formula & space group & system & theory & remark & result & measured \\
\hline
PbSnO3 & P4mm, no. 99 & - & DFT (LDA) & - & electron band mass 0.25 m0 & - \\
CoHfF6 & Fm-3m, no. 225 & - & DFT-PBEsol & - & magnetic moment 0.38 μ_B/atom & - \\
In2TeSe & R3m, no. 160 & -3% biaxial strain in the (0001) plane & PBE+D3(BJ) & - & hole eff. mass (directional harmonic avg.) 0.243 m0; E(ε) − E(0) 12.87 meV atom⁻¹; half-trace of the in-plane stress tensor (compression negative) -2.225 GPa & - \\
Ca2AsCl & P3m1, no. 156 & - & WC & doubtful & hole eff. mass (directional harmonic avg.) 0.997 m0 & - \\
BaNi2AsP & I4mm, no. 107 & - & MACE-MPA-0 (machine-learned potential) & - & G_Hill 31.67 GPa; isotropic Young's modulus in the Voigt–Reuss–Hill (VRH) scheme 82.79 GPa; elastic modulus C11 140.5 GPa; elastic modulus C12 24.88 GPa; elastic modulus C13 56.79 GPa; elastic modulus C33 89.48 GPa & - \\
Sr2HfZrO6 & I4/m, no. 87 & - & DFT-r2SCAN & - & formation energy per atom -3.69 eV per atom & - \\
Mg6S5Se & P3m1, no. 156 & -1% biaxial strain in the (10-10) plane & PBE0@PBE & - & calculated E_gap 4.47 eV & - \\
τ-MnAl & P4/mmm, no. 123 & - & r2SCAN+rVV10 & - & magnetic moment 1.32 μ_B/atom & - \\
Li2RhScO4 & P-3m1, no. 164 & - & DFT-PBEsol & - & formation energy per atom -2.02 eV per atom & - \\
Mn3Fe2O5 & R-3m, no. 166 & - & MACE-MPA-0 (machine-learned potential) & - & volume per atom 11.4 Å3/atom & - \\
RuCo & P3m1 & -2% biaxial strain in the (0001) plane & DFT-PBEsol & - & (0001) out-of-plane strain 1.256 % & - \\
Mg3SnO4 & Cmmm & - & DFT-PBE & - & volume per atom 11.6 Å3/atom & - \\
Si5GeSb8 & Pm & - & PET-OMat-S (machine-learned potential) & - & formation energy per atom 0.36 eV per atom & - \\
Ni3Fe & R-3m & - & DFT-r2SCAN & - & magnetic moment 1.22 μ_B/atom & Ni3Fe (Cu3Au type, Pm-3m): saturation moment per atom 1.2 μB (0 K, ordered state) \\
LaNiHgSi & Cmmm, no. 65 & +1% biaxial strain in the (001) plane & DFT-PBE & - & volume per atom 21.1 Å3/atom & - \\
beta-quartz SiO2 & - & +2% biaxial strain in the (11-20) plane & DFT-PBE & doubtful & hole eff. mass (directional harmonic avg.) 2.775 m0 & - \\